DFT results

Calculations on tetragonal GaBi [P4/nmm, no. 129] with r2SCAN+rVV10 yield a volume of 26.1 Å³/atom.
Calculations on the point defect Sn_Bi in trigonal Bi2Mg4O9 [P-3c1, no. 165] with r2SCAN with HSE06 band edges (remark: further charges may be stable) yield a transition level above valence band (0/-1) of 1.24 eV and a transition level below conduction band (0/-1) of 1.61 eV.
With r2SCAN+rVV10 with HSE06 band edges, we obtain for the point defect Se_Cl in monoclinic AgBi2Se3Cl [P2_1/m, no. 11] (defect formation energy minimized over growth conditions) a formation energy with Fermi level in mid gap of 0.24 eV.
With HSE06 hybrid DFT, we obtain for the Se_Si–B_Si pair in Si a binding energy (positive if they attract) (Fermi level at the valence band's top) of 0.72 eV, a binding energy (positive if they attract) (Fermi level at mid-gap) of 0.68 eV, a binding energy (positive if they attract) (Fermi level at the conduction band's bottom) of 0.14 eV and a binding energy (positive if they attract) (between neutral defects) of 1.28 eV.